With r2SCAN on HSE06 geometries, we obtain for Pd on the Zr site (PdZr) in monoclinic ZrO2 (P2_1/c) (charge +2, spin 1, about C1 symmetry, nucleus: O with 1 Pd at 1.99 Å and 2 Zr at 2.33 to 2.45 Å, with the most spin) (remark: a lower, rearranged state exists; in a test radical the isotropic part was over 25% off the all-electron value) an isotropic part of the ¹⁷O hyperfine tensor of -49.6 MHz and a ¹⁷O anisotropic HFCC A_aniso (A∥ = A_iso + 2A_aniso) of -52.9 MHz.

With PBEsol on HSE06 geometries, we obtain for a pair made of Nb on the Hf site and an O-site vacancy (NbHf–VO) in monoclinic HfO2 (charge +2, spin 1/2, on the O site with 3 Hf at a mean 2.08 Å, about C1 symmetry, nucleus: O with 1 Nb at 2.02 Å and 3 Hf at 2.17 to 2.30 Å, 2.02 Å from the atom with the most spin) an isotropic part of the ¹⁷O hyperfine tensor of -7.76 MHz, a ¹⁷O anisotropic HFCC A_aniso (A∥ = A_iso + 2A_aniso) of -3.22 MHz, a nuclear quadrupole coupling constant of ¹⁷O of 1.42 MHz and a Voronoi spin population of the atom of 0.023 electrons.